Calculated properties

When MnCo8 (I4/mmm) is calculated with DFT (r2SCAN), the maximum atomic magnetic moment μ_max is 3.47 Bohr magnetons, the μ_0M_s is 2.09 T, the magnitude of the spin polarisation P at the Fermi energy is 52 % and the lowest energy among non-FM spin configurations, referenced to FM is 89 meV per magnetic atom. When Cd15IrO8Te8 (#1) is calculated with DFT (r2SCAN), the maximum atomic magnetic moment μ_max is 0.32 Bohr magnetons, the μ_0M_s is 0.00 T and the lowest energy among non-FM spin configurations, referenced to FM is -6 meV per magnetic atom. When Ti6IrZn (#200) is calculated with DFT (r2SCAN) (remark: the magnetic order is undecided), the maximum atomic magnetic moment μ_max is 0.45 Bohr magnetons, the μ_0M_s is 0.34 T, the magnitude of the spin polarisation P at the Fermi energy is 5 % and the lowest energy among non-FM spin configurations, referenced to FM is 0.0 meV per magnetic atom. When V3MoO4(PO4)4 (P2) is calculated with r2SCAN+rVV10 (remark: the magnetic order is undecided), the maximum atomic magnetic moment μ_max is 0.36 Bohr magnetons, the μ_0M_s is 0.04 T and the lowest energy among non-FM spin configurations, referenced to FM is 0.0 meV per magnetic atom. When LaFe2Ge2 (#139) is calculated with DFT (r2SCAN), the maximum atomic magnetic moment μ_max is 2.86 Bohr magnetons, the μ_0M_s is 0.69 T, the magnitude of the spin polarisation P at the Fermi energy is 41 % and the lowest energy among non-FM spin configurations, referenced to FM is 12 meV per magnetic atom. We ran r2SCAN+D4 on Y4Ir2Cl (#166) (remark: the magnetic order is undecided) and found that its maximum atomic magnetic moment μ_max is 0.03 Bohr magnetons, its μ_0M_s is 0.04 T and its magnitude of the spin polarisation P at the Fermi energy is 11 %. We ran DFT (r2SCAN) on Ti2Co3Sn (#164) and found that its maximum atomic magnetic moment μ_max is 1.43 Bohr magnetons, its μ_0M_s is 0.42 T, its magnitude of the spin polarisation P at the Fermi energy is 100 % and its lowest energy among non-FM spin configurations, referenced to FM is 24 meV per magnetic atom. When GdHg2 (#191) is calculated with DFT (r2SCAN), the maximum atomic magnetic moment μ_max is 7.32 Bohr magnetons, the μ_0M_s is 1.22 T, the magnitude of the spin polarisation P at the Fermi energy is 26 % and the lowest energy among non-FM spin configurations, referenced to FM is 5 meV per magnetic atom. We ran DFT (r2SCAN) on Y24Al7TcO48 (P1) (remark: the magnetic order is undecided) and found that its maximum atomic magnetic moment μ_max is 0.88 Bohr magnetons, its μ_0M_s is 0.02 T and its lowest energy among non-FM spin configurations, referenced to FM is 0.0 meV per magnetic atom. We ran DFT (r2SCAN) on iron(II) perrhenate (#12) (remark: the magnetic order is undecided) and found that its maximum atomic magnetic moment μ_max is 3.49 Bohr magnetons, its μ_0M_s is 0.26 T, its magnitude of the spin polarisation P at the Fermi energy is 100 % and its lowest energy among non-FM spin configurations, referenced to FM is 0.0 meV per magnetic atom. When Gd2CuO4 (I4/mmm) is calculated with DFT (r2SCAN), the maximum atomic magnetic moment μ_max is 6.85 Bohr magnetons, the μ_0M_s is 0.00 T and the lowest energy among non-FM spin configurations, referenced to FM is -27 meV per magnetic atom. When Y2MnSi2 (#12) is calculated with DFT (r2SCAN), the maximum atomic magnetic moment μ_max is 3.47 Bohr magnetons, the μ_0M_s is 0.00 T, the magnitude of the spin polarisation P at the Fermi energy is 0.00 % and the lowest energy among non-FM spin configurations, referenced to FM is -146 meV per magnetic atom. We ran DFT (r2SCAN) on FeCo5 (#65) and found that its maximum atomic magnetic moment μ_max is 2.97 Bohr magnetons, its μ_0M_s is 2.17 T, its magnitude of the spin polarisation P at the Fermi energy is 66 % and its lowest energy among non-FM spin configurations, referenced to FM is 194 meV per magnetic atom. We ran r2SCAN+U on ZrTi7V16O32 (I-42m) and found that its maximum atomic magnetic moment μ_max is 2.14 Bohr magnetons, its μ_0M_s is 0.00 T and its lowest energy among non-FM spin configurations, referenced to FM is -207 meV per magnetic atom. We ran DFT (r2SCAN) on Gd2LuNi9 (#166) and found that its maximum atomic magnetic moment μ_max is 7.11 Bohr magnetons, its μ_0M_s is 0.85 T, its magnitude of the spin polarisation P at the Fermi energy is 33 % and its lowest energy among non-FM spin configurations, referenced to FM is -44 meV per magnetic atom. We ran r2SCAN+U on Ba7FeTi20O36 (#8) and found that its maximum atomic magnetic moment μ_max is 3.38 Bohr magnetons and its μ_0M_s is 0.00 T.